When Pb0.5Sr0.5TiO3 (alloy) is measured, the optical gap is 3.55 eV (film).
Q: What does WC give for SrPbTi₂O₆ in Imm2, no. 44?
A: The calculated band gap is 2.1 eV.

Measurements on unstrained Pd4Se (P-421c) find a band gap of 0 eV (a metal, no gap).
Task: estimate the AM05 result for Pd₄Se in P-42₁c, no. 114 (lattice fixed to that of Pd₄S).
Answer: calculated band gap 0.0 eV

Q: What does HSE06@PBE give for HfCl₄ in P2/c, no. 13?
A: The calculated band gap is 5.5 eV.

Task: estimate the HSE06@PBE result for InGa₅S₆ in Cm, no. 8.
Answer: calculated band gap 2.4 eV

Task: estimate the PBE result for Pt7NiGe4Si4 in Pm (+1.5% biaxial strain in the (001) plane, other dimensions held).
Answer: calculated band gap 0.0 eV

Q: What does HSEsol give for a two-dimensional structure of Pb₂SSe (uniaxial strain of +2% parallel to the shortest primitive vector)?
A: The calculated band gap is 1.5 eV.

Q: What does r²SCAN give for Zr₅Al₂C₃ in R-3m, no. 166 (uniaxial [11-20] strain of -3%)?
A: The calculated band gap is 0.0 eV.

Experimentally, WO3 (hexagonal, P6/mmm) has an optical gap of 3.17 eV (nanostructure, hydrothermal nanosheet film grown with 20% ethanol, UV-Vis Tauc plot).
Q: What does PBE0@PBE give for h-WO₃ in P6/mmm, no. 191 (under 10 GPa)?
A: The calculated band gap is 2.9 eV.

Task: estimate the PBE+U+D3 result for Cu₂InAlO₄ in C2/m, no. 12 ((010) in-plane biaxial strain of -1%).
Answer: calculated band gap 1.2 eV

Task: estimate the PBEsol result for LiAgAl2Si2 in P-3m1.
Answer: calculated band gap 0.0 eV

Q: What does HSE03 give for a sheet of Nb2Se3S?
A: The calculated band gap is 0.0 eV.

Task: estimate the vdW-DF-cx result for SbTe₄ in P4/mcc, no. 124 (lattice fixed to that of NbTe₄).
Answer: calculated band gap 0.0 eV

Task: estimate the HSE06@PBE result for a two-dimensional structure of Sb₂S₃ (uniaxially strained by +1.6% along a shortest lattice vector, transverse dimensions unchanged).
Answer: calculated band gap 1.1 eV

Q: What does BLYP give for Chevrel-phase NaMo₆Se₈ (under 8 GPa)?
A: The calculated band gap is 0.0 eV.

Task: estimate the PBEsol result for Sr₂TiFeO₆ in Fm-3m, no. 225 (uniaxial [110] strain of -1.5%).
Answer: calculated band gap 0.0 eV

As measured, MgO (Fm-3m) has a band gap of 7.8 eV (magnesia).
Task: estimate the rSCAN result for B1 MgO.
Answer: calculated band gap 5.8 eV

Task: estimate the PBE result for HfTi₃O₈ in Pm, no. 6 ((001) in-plane biaxial strain of +1%).
Answer: calculated band gap 2.8 eV

Experimentally, unstrained CaTiO3 (perovskite) has a band gap of 3.5 eV (approximate value).
Q: What does GW (G0W0 from PBE) give for CaTiO₃ in P4mm, no. 99 (lattice fixed to that of PbTiO₃)?
A: The calculated band gap is 4.4 eV.

Task: estimate the HSE06@PBE result for InSbNP in P3m1 (+2% biaxial strain in the (0001) plane) (remark: doubtful: the step to a band edge, which was taken from another method's bands, may not hold here).
Answer: calculated band gap 0.0 eV

As measured, Si0.5Ge0.5 (alloy, amorphous) has an optical gap of 1.45 eV (film, hydrogenated a-Si,Ge:H, about 50 at.% Ge, glow discharge, Tauc plot).
Q: What does B3LYP give for SiGe in Pmm2, no. 25?
A: The calculated band gap is 1.6 eV.

Task: estimate the r²SCAN result for Rb4ZnHgCl8 in Pm.
Answer: calculated band gap 3.5 eV

Task: estimate the PBE result for Zr₂GeSiO₈ in P-4m2, no. 115 ((100) in-plane biaxial strain of +3%).
Answer: calculated band gap 4.5 eV

In experiments on BN (F-43m), the band gap is 6.4 eV (cubic).
Q: What does HSEsol give for BN in F-43m, no. 216?
A: The calculated band gap is 5.7 eV.

Q: What does PW91 give for In₂Se in I4/mmm, no. 139 (lattice fixed to that of Ag₂Se)?
A: The calculated band gap is 0.0 eV.